Calculated properties

| Compound | Symmetry | Case | Method | Calculated smallest direct gap [eV] |
|---|---|---|---|---|
| triclinic F10 Hg1 In2 Zn1 | P-1 | - | DD-r2SCANH | 7.031 |
| orthorhombic Cd1 Cu2 Hf1 Se2 Te2 | Fmm2 | - | mTASK | 1.324 |
| orthorhombic Al5 As6 Ga1 | C222 | - | hybrid DFT (HSE06) | 2.119 |
| orthorhombic Al3 As1 Ga1 Sb3 | Pmm2 | -0.75% biaxial strain in the (100) plane | WC | 0.505 |
| cubic Sn1 Sr2 | Fm-3m | at 4 GPa | r2SCANh | 0.932 |
| Sc2In3Ga3N8 | P3m1 | - | DSH | 1.847 |
| monoclinic Ag1 Na1 Se4 Y2 | P2/m | at 1 GPa | DD-r2SCANH | 3.223 |
| AlBN2 | Pm | at 5 GPa | DFT (LDA) | 3.229 |
| rhombohedral Cu1 Lu1 O2 | R-3m | - | hybrid DFT (HSE06) | 4.090 |
| CdHgZn2S4 | P-42m | - | DFT (r2SCAN) | 1.364 |
| tetragonal In2 Te5 | I4/m | - | HSE12s | 1.750 |
| monoclinic Pb5 Se6 Zn1 | C2/m | - | hybrid DFT (HSE06) | 1.384 |